Task: estimate the r²SCAN result for orthorhombic BiSbSeTe2 (space group Imm2).
Answer: volume 31.2 Å³/atom

Task: estimate the MACE-MPA-0 (machine-learned potential) result for rhombohedral TiCrC2 (space group R-3m) (+3% uniaxial strain along [11-20]).
Answer: volume 9.0 Å³/atom